- NbFe2Pt (space group P4/mmm): PET-OMat-S (machine-learned potential) bulk modulus 99 GPa
- BaSrCuO3 (space group Pmmm), 1 + 1 superlattice: MACE-MPA-0 (machine-learned potential) formation energy -2.1 eV/atom
- PbCu2O3 (space group Pmmn): LAK density of states within about 0.4 eV of the Fermi level 0.320 states/eV per atom
- KSbSTe (space group P2_1/m): DFT (LDA) (remark: doubtful: it includes the strain energy of another functional's geometry) formation energy -0.6 eV/atom